Simulation summary

[r2SCAN] tetragonal Ge2NiRhSr (P4/nmm, #129): mean Bader basin volume (Sr) = 17.1 Å³, mean Bader basin volume (Rh) = 19.5 Å³, mean Bader basin volume (Ni) = 15.9 Å³, mean Bader basin volume (Ge) = 18.3 Å³
[r2SCAN] tetragonal In2RhSc (I4/mmm, #139): mean Bader basin volume (Sc) = 11.5 Å³, mean Bader basin volume (Rh) = 20.7 Å³, mean Bader basin volume (In) = 23.2 Å³
[r2SCAN] Mg4Sb2O9 (P-1): mean Bader basin volume (Mg) = 4.7 Å³, mean Bader basin volume (Sb) = 9.2 Å³, mean Bader basin volume (O) = 14.0 Å³
[r2SCAN+rVV10] orthorhombic Te5Y2 (Cmcm, #63): mean Bader basin volume (Y) = 16.3 Å³, mean Bader basin volume (Te) = 34.8 Å³
[r2SCAN] monoclinic Au3MnZn4 (C2/m, #12): mean Bader basin volume (Mn) = 12.7 Å³, mean Bader basin volume (Au) = 19.5 Å³, mean Bader basin volume (Zn) = 13.4 Å³
[r2SCAN] Sc4RhZn2Ga (R-3m): mean Bader basin volume (Sc) = 11.6 Å³, mean Bader basin volume (Rh) = 28.1 Å³, mean Bader basin volume (Zn) = 21.6 Å³, mean Bader basin volume (Ga) = 26.1 Å³
[r2SCAN] tetragonal AuHfLi (P4/nmm, #129): mean Bader basin volume (Li) = 3.7 Å³, mean Bader basin volume (Hf) = 16.9 Å³, mean Bader basin volume (Au) = 32.0 Å³
[r2SCAN] tetragonal Au3Ba2Ga4Pt (P-4m2, #115): mean Bader basin volume (Ba) = 25.1 Å³, mean Bader basin volume (Pt) = 25.4 Å³, mean Bader basin volume (Au) = 26.9 Å³, mean Bader basin volume (Ga) = 16.8 Å³